Simulation summary

## Sc4InC2S [P-6m2]
HISS results
DOS within ~0.4 eV of E_F: 0.125 states/eV per atom

## triclinic Bi4Sb2Se4Te5 [P1], P_{Sb} defect (next to 4 Se and 2 Te), sublattice concentration 1/4
r²SCAN+D3(BJ) results
cell length a: 4.241 Å
unit cell dimension b: 10.57 Å
c: 11.13 Å
mean distance between the dopant and its 6 nearest neighbours: 2.857 Å
atomic volume change ΔΩ/Ω_0: -0.813 %

## monoclinic ZnNa2GeO4 [Pc], Zn_{Na}⁰ defect (site 1 of 2), 32 atoms per supercell, pure elements as reference
GGA-PBEsol results
formation energy E_f: 2.1 eV

## LiBr, (11-20) film, about 8 Å thick, with F for the outermost Br
PBEsol+D3(BJ) results
CBM depth below vacuum: 1.5 eV

## L12 Ir3Ta, Nb_{Ta} defect, sublattice concentration 1/8
TM results
remark: doubtful: it includes the strain energy of another functional's geometry
substitution energy: 0.2 eV

## TlMnCl3 [Pnma], (001) surface, 7.2 Å film
HSE06 results
net spin moment: 1.0 Bohr magnetons per atom

## Sr2AgGa [Amm2], (010) surface, 4.5 Å film
HSE06 results
computed band-gap energy: 0.0 eV

## Ta3Ga2N [P4132], P substituting for N, 25% P
r²SCAN results
remark: doubtful: the average over energy may be far from the value at the Fermi level itself, and can even change the other way
DOS within ~0.4 eV of E_F: 0.395 states/eV per atom